Calculated properties

| Formula | Symmetry | Case | Theory | Remark | Result | expt. |
|---|---|---|---|---|---|---|
| kesterite Ag2ZnGeS4 | I-4 | - | an optimally tuned hybrid with spin-orbit coupling | - | calculated band gap 2.50 eV | Ag2ZnGeS4 (tetragonal, I-42m): band gap 2.5 eV |
| cubic AcAs | Fm$\bar{3}$m | - | r2SCAN+rVV10 | - | shear modulus 42 GPa; Young's modulus 104 GPa | - |
| wurtzite magnesium selenide | - | - | Boltzmann equation in r2SCAN | - | share of the lattice thermal conductivity that is tunnelling between modes at 300 K by the Boltzmann equation in r2SCAN 0.15 %; ratio of the best direction's lattice thermal conductivity to the worst's at 300 K by the Boltzmann equation in r2SCAN 1.17; lattice thermal conductivity in its worst direction at 300 K by the Boltzmann equation in r2SCAN 23.58 W/(m K); mean width of the phonons, as a share of their frequency, at 300 K by the Boltzmann equation in r2SCAN 0.74 %; mean lattice thermal conductivity in r2SCAN at 300 K 24.9 W/(m K) | - |
| monoclinic ordered Mg$_{0.75}$Zn$_{0.25}$O | Cm | - | r2SCAN meta-GGA | - | lattice thermal conductivity along a at 300 K by the Boltzmann equation in r2SCAN 31.83 W/(m K); lattice thermal conductivity along b at 300 K by the Boltzmann equation in r2SCAN 41.40 W/(m K); lattice thermal conductivity along c at 300 K by the Boltzmann equation in r2SCAN 30.68 W/(m K); free path beyond which half of the heat is carried at 300 K by the Boltzmann equation in r2SCAN 66.9 nm; mean lattice thermal conductivity with one isotope of each element at 300 K by the Boltzmann equation in r2SCAN 37.07 W/(m K); share of the heat-carrying phonons' scattering that is by four-phonon collisions at 300 K by the Boltzmann equation in r2SCAN 5.0 % | - |
| MgZr2O5 | Cmcm | temperature: 300 | HSE06 hybrid DFT | - | lattice thermal conductivity along c at 300 K by the Boltzmann equation in HSE06 10.04 W/(m K) | - |
| orthorhombic Mo$_2$B$_3$ | Cmcm | (170) slab | r2SCAN meta-GGA | - | surface energy 1.75 J/m2 | - |
| Cu3InTe4 | P-4m2 | - | Boltzmann equation in r2SCAN+rVV10 | without scattering by electrons; metallic, and in good metals electrons carry most of the heat; the lattice part leaves out scattering by electrons, so may be too high | ratio of the best direction's lattice thermal conductivity to the worst's at 300 K by the Boltzmann equation in r2SCAN 1.50; lattice thermal conductivity in its worst direction at 300 K by the Boltzmann equation in r2SCAN 4.50 W/(m K); mean lattice thermal conductivity in r2SCAN with dispersion forces at 300 K 6.01 W/(m K) | - |
| orthorhombic BaMg$_5$Al$_2$ | Immm | (001) slab | r2SCAN meta-GGA | - | surface energy 0.77 J/m2 | - |
| BaCdAsF | P4/nmm | - | HSE06 hybrid DFT | - | net magnetic moment 0.00 μB/atom | - |
| monoclinic RbAgZrS$_3$ | P2$_1$/m | - | r2SCAN+rVV10 | - | shear modulus 20 GPa; Young's modulus 51 GPa | - |
| monoclinic Ti$_6$In$_2$O | C2/m | (22$\bar{1}$) slab | r2SCAN meta-GGA | - | work function 3.98 eV | - |
| ZrZn | Pm-3m | - | phonons alone in r2SCAN, at 300 K | - | mean free path of electrons at 300 K in r2SCAN 20.3 nm | - |
| HfTaSe | P4/nmm | spin-orbit: if heavy | the Boltzmann equation for a metal (on r2SCAN's electron-phonon coupling, with PBEsol's spin-orbit correction) | relaxed again to a c axis 6% longer than its try's | phonon-limited resistivity at 300 K in r2SCAN, with any correction for spin-orbit coupling 68.90 μΩ cm; mean free path of electrons at 300 K in r2SCAN, with any correction for spin-orbit coupling 3.5 nm | - |
| trigonal BaSrV$_4$N$_8$ | P$\bar{3}$1m | (0001) slab | r2SCAN meta-GGA | - | ionization energy 3.79 eV | - |
| α-Ta$_3$P | - | (110) slab | r2SCAN meta-GGA | - | work function 3.49 eV | - |
| tetragonal Zr$_4$AlGe | I422 | - | r2SCAN meta-GGA | - | volume 20.5 Å³/atom | - |
| trigonal ZrTa$_2$C$_3$ | P$\bar{3}$m1 | (10$\bar{1}$2) slab | r2SCAN meta-GGA | - | surface energy 1.73 J/m2 | - |
| tetragonal Pd$_6$SnBi$_2$ | I4mm | - | r2SCAN+rVV10 | - | net magnetic moment 0.00 μB/atom | - |
| trigonal Ba$_3$NiTa$_2$O$_9$ (barium nickel tantalate) | P$\bar{3}$m1 | - | r2SCAN meta-GGA | - | density 7.98 g/cm³; energy above competing phases -49 meV/atom; cohesive energy 6.54 eV/atom | density 8.017 g/cm³ (1:2 ordered hexagonal perovskite, theoretical density from lattice parameters) |
| monoclinic Ca$_2$Si$_2$Sb$_3$P | C2 | - | r2SCANh | without LO-TO splitting | highest zone-center phonon frequency 470 cm-1 | - |
| KLaO2 | R-3m | - | r2SCAN+rVV10 | - | net magnetic moment 0.00 μB/atom | - |
| trigonal Sr$_3$Fe$_3$SbSi$_2$O$_{14}$ | P321 | - | r2SCAN+U, with HSE06's ε∞ | - | highest vibration at Γ, with the longitudinal shift 1016 cm⁻¹; largest principal refractive index 1.85 | - |
| murdochite-type Ni$_6$MnO$_8$ | Fm$\bar{3}$m | (111) slab | r2SCAN+U | - | surface energy 2.11 J/m2 | - |
| cubic In$_4$GeS$_4$ | Pa$\bar{3}$ | (111) slab | r2SCAN meta-GGA | may be polar | surface energy 0.65 J/m2 | - |
| chalcopyrite silver gallium telluride | - | temperature: 300 | GGA-PBEsol | - | lattice thermal conductivity in its best direction at 300 K by the Boltzmann equation in PBEsol 2.48 W/(m K); mean lattice thermal conductivity with one isotope of each element at 300 K by the Boltzmann equation in PBEsol 2.49 W/(m K); share of the heat-carrying phonons' scattering that is by four-phonon collisions at 300 K by the Boltzmann equation in PBEsol 24.6 %; free path beyond which half of the heat is carried at 300 K by the Boltzmann equation in PBEsol 104.9 nm; lattice thermal conductivity along a at 300 K by the Boltzmann equation in PBEsol 2.47 W/(m K); lattice thermal conductivity along b at 300 K by the Boltzmann equation in PBEsol 2.47 W/(m K) | thermal conductivity 1 W/(m K) (chalcopyrite, 300 K) |
| monoclinic Y$_4$Pt$_3$Ga | Pm | spin-orbit: if heavy | Eliashberg theory (on r2SCAN's linear response, with PBEsol's spin-orbit correction) | - | coherence length without defects in r2SCAN, with any correction for spin-orbit coupling 592 nm; product of λ and the phonons' mean square energy in r2SCAN, with any correction for spin-orbit coupling 80 meV² | - |
| cubic Bi$_{12}$SbO$_{20}$ | I23 | - | r2SCAN, from the optical spectrum | - | plasma energy of the free electrons 1.50 eV | - |
| A15 chromium | - | - | r2SCAN meta-GGA | - | bulk modulus 275 GPa | Cr (bcc, Im-3m): bulk modulus 160 GPa |
| orthorhombic LiMgIn | Cmcm | (021) slab | r2SCAN meta-GGA | - | surface energy 0.58 J/m2 | - |
| orthorhombic Ca$_3$TeSe$_2$ | Immm | - | r2SCAN+rVV10 | - | shear modulus 33 GPa; Young's modulus 81 GPa | - |
| Cu2ZrTe3 | C2/m | - | r2SCAN+rVV10 | - | density 6.70 g/cm³; energy above competing phases -35 meV/atom; cohesive energy 4.22 eV/atom; states at Fermi level 0.02 per eV per atom | - |
| monoclinic Ca$_4$Cu | C2/m | - | r2SCAN meta-GGA | - | density 2.13 g/cm³; energy above competing phases 47 meV/atom; cohesive energy 2.46 eV/atom; states at Fermi level 0.81 per eV per atom | - |